Calculated properties

Ga3 In4 Se1 Te6 (space group P-1), neutral Te<sub>Ga</sub> (site 1 of 2), 28-atom cell by HSE => density of states within about 0.4 eV of the Fermi level 0.375 states/eV per atom
C1 Hf2 Rh6(111) surface (space group Fm-3m), 13.7 Å film by HSE => calculated band gap 0.00 eV
Ni2 Pu1 Si2 (space group I4/mmm), neutral Pu<sub>Ni</sub>, 40-atom cell, from the pure elements by MACE-MPA-0 (machine-learned potential) => defect formation energy 2.46 eV
C5 Mo1 Ti2 Zr2 (space group R3m), neutral Zr<sub>Mo</sub>, 40-atom cell by r2SCAN+rVV10 => density of states within about 0.4 eV of the Fermi level 0.224 states/eV per atom
N1 Ni2 W3 (space group P4<sub>1</sub>32), neutral V<sub>W</sub>, 24-atom cell, from the pure elements by HSE (remark: doubtful: it includes the strain energy of another functional's geometry) => defect formation energy 2.62 eV
NiWO4 (space group P21/c), (001) surface, 5.0 Å film by HSE => largest spin moment on one atom 1.722 μB
Sb1 Sc2 Te1 (space group P4/mmm) by HSE => density of states within about 0.2 eV of the Fermi level 0.397 states/eV per atom, mean Fermi velocity 6.648 10⁵ m/s
Hf1 N1(11-20) surface (space group P6<sub>3</sub>/mmc), 6.3 Å film by HSE (remark: doubtful: it includes the strain energy of another functional's geometry) => surface energy 2.62 J/m²
Fe5 Pd4 Pt1 (space group P4/mmm), Li<sub>Pd</sub> (site 1 of 2), 25% Li by GGA-PBEsol => density of states within about 0.4 eV of the Fermi level 0.787 states/eV per atom, spin polarisation near the Fermi level -54.26 %, net spin moment of the cell 15.22 μB, largest spin moment on one atom 2.937 μB
Ga1 La6 Sb2(10-10) surface (space group P-62m), 14.7 Å film by HSE => calculated band gap 0.00 eV
Y3AuAl3Si2 (space group P-62m) by SevenNet-l3i5 (machine-learned potential) => lowest optical phonon at the zone centre (negative if imaginary) 73.10 cm⁻¹
Cl1 Sb1 Te1 (space group P3m1) by r2SCAN+D3(BJ) => hole mass (harmonic mean over directions) 0.772 m_e
As1 Na1 Rb2 (space group P6<sub>3</sub>/mmc) by DFT-LDA (remark: doubtful: it includes the strain energy of another functional's geometry) => energy of formation -0.37 eV per atom
Al1 O6 Y3 (space group R-3), neutral V<sub>Al</sub> (site 1 of 2), 40-atom cell by PBEsol+SOC => net spin moment of the cell 2.996 μB, largest spin moment on one atom 0.242 μB, largest orbital moment on one atom, in size 0.007 μB
Hf1 In1 Sc2 (space group P4/mmm) by GGA-PBEsol => energy of formation -0.26 eV per atom
InGaAs2 (space group I-42m), neutral As vacancy (next to 1 Ga and 3 In), 32-atom cell, from the pure elements by HSE (remark: doubtful: it includes the strain energy of another functional's geometry) => defect formation energy 2.82 eV